{"formula": "cubic CuAsF6", "sg": "Fm-3m", "xc": "r2SCAN meta-GGA", "field gradient Vzz (Cu) [×10²¹ V/m²]": 0.00, "field gradient Vzz (As) [×10²¹ V/m²]": 0.00, "field gradient Vzz (F) [×10²¹ V/m²]": 21.8, "field gradient's asymmetry (F)": 0.00}
{"formula": "layered double perovskite La2CuSnO6", "xc": "r2SCAN meta-GGA", "elastic constant (C46) [GPa]": -4.4}
{"formula": "orthorhombic Co2NiGe2", "sg": "Pmma", "xc": "r2SCAN meta-GGA", "remark": "metallic, and in good metals electrons carry most of the heat", "bulk over shear modulus": 1.95, "longitudinal sound speed [km/s]": 6.08, "transverse sound speed [km/s]": 3.36, "mean sound speed [km/s]": 3.74, "Debye temperature [K]": 483, "minimum lattice thermal conductivity [W/(m K)]": 1.3}
{"formula": "YRh3Ge2", "sg": "P63/mmc", "xc": "r2SCAN meta-GGA", "wavelength (dip in reflectance) [nm]": 450, "reflectance (dip in reflectance) [%]": 43}